{"compound": "TiBi₂O₅", "space_group": "Cmc2₁", "method": "r2SCAN", "formation energy [eV/atom]": -2.07}
{"compound": "CaY3ZnGaSe8", "space_group": "Pmn21", "method": "r2SCAN+rVV10", "formation energy [eV/atom]": -1.73}
{"compound": "MgBaH₃Br", "space_group": "Pnma", "method": "r2SCAN0", "formation energy [eV/atom]": -0.96}
{"compound": "In₂CdGeP₄", "space_group": "Pmn2₁", "method": "r2SCAN+rVV10", "formation energy [eV/atom]": -0.25}
{"compound": "Sc2NiAl4Ge2", "space_group": "I4/mmm", "method": "r2SCAN", "formation energy [eV/atom]": -0.63}
{"compound": "Al₂Au₂Pr", "space_group": "P4/nmm", "method": "r2SCAN", "formation energy [eV/atom]": -0.82}
{"compound": "K16B8O21", "space_group": "P1", "method": "HSE06", "formation energy [eV/atom]": -2.05}
{"compound": "AlGaLiSbO₆", "space_group": "Pna2₁", "method": "r2SCAN+rVV10", "formation energy [eV/atom]": -2.29}
{"compound": "GaMg₆O₈", "space_group": "Fm3̄m", "method": "r2SCAN", "formation energy [eV/atom]": -2.65}
{"compound": "Be₁₃Th", "space_group": "Fm3̄c", "method": "r2SCAN", "formation energy [eV/atom]": -0.17}
{"compound": "AlKSiTeSe₃", "space_group": "P1", "method": "r2SCAN+rVV10", "formation energy [eV/atom]": -0.90}
{"compound": "Mo₂NbO₈F", "space_group": "P2₁/m", "method": "HSE06+D3", "formation energy [eV/atom]": -2.12}
{"compound": "Sc2ZrGa", "space_group": "Cmcm", "method": "r2SCAN", "formation energy [eV/atom]": -0.34}
{"compound": "Nb₅CsO₁₃", "space_group": "P2₁/m", "method": "r2SCAN", "formation energy [eV/atom]": -2.83}
{"compound": "Ti₂Au₃LiO₆", "space_group": "C2/m", "method": "r2SCAN", "formation energy [eV/atom]": -1.98}
{"compound": "Zn₄Sb₂Te₃", "space_group": "P4̄m2", "method": "r2SCAN+rVV10", "formation energy [eV/atom]": -0.33}
{"compound": "Al₃O₄", "space_group": "P2₁/m", "method": "r2SCAN+rVV10", "formation energy [eV/atom]": -3.10}
{"compound": "Cr₂Ca₃O₈", "space_group": "R3̄c", "method": "r2SCAN", "formation energy [eV/atom]": -2.67}
{"compound": "cuprite (Cu₂O)", "method": "r2SCAN+U", "formation energy [eV/atom]": -0.57, "measured": "formation enthalpy = -0.5825 eV/atom (cubic)"}
{"compound": "Zr₂NaNS₂", "space_group": "P3̄m1", "method": "r2SCAN", "formation energy [eV/atom]": -1.80}
{"compound": "Al₂W₄BaB₄", "space_group": "I4̄2m", "method": "r2SCAN", "formation energy [eV/atom]": -0.23}
{"compound": "CdAu₆Pd", "space_group": "I4/mmm", "method": "r2SCAN", "formation energy [eV/atom]": -0.14}
{"compound": "CuTaHfGeSi₂S", "space_group": "P4/nmm", "method": "r2SCAN", "formation energy [eV/atom]": -0.68}
{"compound": "Hf18Sn5OsO48", "space_group": "C2", "method": "r2SCAN", "formation energy [eV/atom]": -3.24}